Calculated properties

| compound | symmetry | case | functional | remark | result |
|---|---|---|---|---|---|
| Ni$_{3}$Sn$_{2}$Bi$_{2}$ | C2/m, monoclinic | (010)-plane biaxial strain: -2% | PBEsol | doubtful: the k-mesh, or the interpolation on it, may be too coarse | density of states N(E) averaged over approximately E$_{F}$ ± 0.2 eV 0.434 states/eV per atom |
| Ba$_{2}$RuTaO$_{6}$ | P4/mmm, tetragonal | - | r2SCAN | - | density of states N(E) averaged over approximately E$_{F}$ ± 0.2 eV 0.199 states/eV per atom; spin polarization near the Fermi level -75.48 %; maximum site-projected spin moment 0.856 Bohr magnetons |
| ZrWSi2 | Pmmm | at 6 GPa | PBEsol | - | density of states N(E) averaged over approximately E$_{F}$ ± 0.2 eV 0.549 states/eV per atom; mean Fermi velocity ⟨v$_{F}$⟩ 5.476 10⁵ m/s |
| HfTa$_{2}$ | Fd$\bar{3}$m, cubic | - | vdW-DF-cx | - | density of states N(E) averaged over approximately E$_{F}$ ± 0.2 eV 2.109 states/eV per atom |